Computed values

(011̄2) face of α-AlF₃ after addition of one AlF₃ formula unit, reaction Al* + 3 F* + 2 CF3COOH(g) → AlF(CF3COO)2(g) + 2 HF(g) at the added Al atom (originally bonded to 5 F), A = 1.92 nm² per surface cell by r²SCAN+rVV10 (remark: this method missed its lab check on which materials etch) → overall reaction energy, normalized per atom removed 3.42 eV